Computed values

orthorhombic copper germanium selenide | GGA-PBEsol | minimum optical phonon frequency ω<sub>min</sub> at the Γ point (imaginary modes negative) 51.69 cm^-1 | orientation-averaged phonon thermal conductivity at 300 K 6.531 W/m·K | mean phonon thermal conductivity κ<sub>ph</sub> at 300 K, excluding phonon-isotope scattering 6.630 W/m·K [experiment: thermal conductivity 2.4 W/(m K) (polycrystal, 298 K)]
trigonal SnPbGe<sub>2</sub> (#156) | r²SCAN | minimum optical phonon frequency ω<sub>min</sub> at the Γ point (imaginary modes negative) 23.62 cm^-1
tetragonal BaAuGa<sub>2</sub>Al (#119) | r²SCAN | minimum optical phonon frequency ω<sub>min</sub> at the Γ point (imaginary modes negative) 36.73 cm^-1
orthorhombic Ga<sub>3</sub>In<sub>2</sub>P<sub>4</sub>Sb (#44) | r²SCAN | E<sub>f</sub> -0.35 eV atom⁻¹
trigonal BaLuO<sub>6</sub>Br (#149), pressure: 9 GPa | GGA-PBEsol (remark: doubtful) | ε<sub>∞</sub> (isotropic average) 4.248 | polarization-averaged long-wavelength refractive index 2.061
monoclinic MgCdZn<sub>2</sub>TeS<sub>3</sub> (#8) | DFT-LDA | direction-averaged hole mass m<sub>h</sub> (harmonic mean) 0.313 m0 | ΔE<sub>mix</sub> vs. P-42m MgCdZn<sub>2</sub>S<sub>4</sub> and P-42m MgCdZn<sub>2</sub>Te<sub>4</sub> 42.88 meV atom⁻¹
tetragonal CaCo<sub>2</sub>SiSb (#107), +2.4% equibiaxial strain in (001) | r²SCAN | minimum optical phonon frequency ω<sub>min</sub> at the Γ point (imaginary modes negative) 143.4 cm^-1
cubic HfMnAuRh (#216), lattice parameters set to HfMnRuRh values | r²SCAN | density of states N(E) averaged over approximately E<sub>F</sub> ± 0.2 eV 0.574 states/eV per atom | Fermi-surface average of v<sub>F</sub> 5.956 10⁵ m/s | spin polarisation of the electronic states near the Fermi level -17.50 % | largest local magnetic moment (spin contribution) 4.136 μ_B
Ta2Ru3Al (Cmmm) | OFR2 | cell volume per atom 14.8 Å^3/atom
trigonal AcCuTeO<sub>6</sub> (#149) | HSE | E<sub>f</sub> -1.65 eV atom⁻¹
Mn2As2O7 (C2/m) | optB86b-vdW (remark: not the ground state) | magnetic moment per atom 0.91 μB per atom
rhombohedral KLi<sub>2</sub>P (#160) | PET-OMat-S (machine-learned potential) | polycrystalline shear modulus in the Voigt-Reuss-Hill approximation 13.39 GPa | VRH Young's modulus 33.27 GPa | elastic stiffness c11 76.22 GPa | elastic stiffness c12 6.62 GPa | elastic stiffness c13 -1.47 GPa | elastic stiffness c33 43.68 GPa
tetragonal Mn<sub>2</sub>RhGe (#123) | r²SCAN+rVV10 | magnetic moment per atom 1.88 μB per atom
Al3P2As (C222), at 1.5 GPa | r²SCAN | cell volume per atom 20.9 Å^3/atom
monoclinic AlBiTe<sub>2</sub> (#15) | HSE | E<sub>f</sub> -0.25 eV atom⁻¹
NaAgCdGeSe4 (I-4) | DFT-LDA (remark: doubtful: it includes the strain energy of another functional's geometry) | ΔE<sub>mix</sub> vs. I-4 Na<sub>2</sub>CdGeSe<sub>4</sub> and I-4 Ag<sub>2</sub>CdGeSe<sub>4</sub> -5.804 meV atom⁻¹
AlB2-type hafnium diboride, +1.5% axial strain in the [11-20] direction | HSE | density of states N(E) averaged over approximately E<sub>F</sub> ± 0.2 eV 0.089 states/eV per atom | E<sub>strain</sub> 4.044 meV atom⁻¹ | longitudinal stress in uniaxial tension (+) or compression (−) 8.783 GPa
rhombohedral CuGePTe (#160) | r²SCAN | cell volume per atom 23.1 Å^3/atom
K3YNb2O8 (P-3m1) | r²SCAN | D<sub>calc</sub> 3.523 g/cm^3 | mean NN distance 2.045 Å | a-axis lattice constant 6.100 Å | c-axis lattice parameter 7.606 Å | mean bond length between the Y site and its 6 nearest neighbours 2.255 Å
SnPtS2Te2 (P2/m), -3.6% uniaxial strain along [100] | HSE06+D3(BJ) | calculated energy band gap 0.00 eV
NiCu3Ag2 (P-3m1), +2% uniaxial strain along [0001], other dimensions held | r²SCAN | mean NN distance 2.589 Å | shortest bond length from Ag to its first coordination sphere 2.691 Å | longest Ag–X distance (X = first-shell neighbor) 2.767 Å
tetragonal ScHfAg<sub>4</sub> (#123) | HSE | density of states N(E) averaged over approximately E<sub>F</sub> ± 0.2 eV 0.367 states/eV per atom
trigonal PtAl<sub>5</sub> (#164), lattice parameters set to NiAl<sub>5</sub> values | HSE | calculated energy band gap 0.00 eV
cubic K<sub>2</sub>RuZnC<sub>6</sub>N<sub>6</sub> (#225) | WC | calculated lowest direct band-gap energy E<sub>dir</sub> 4.359 eV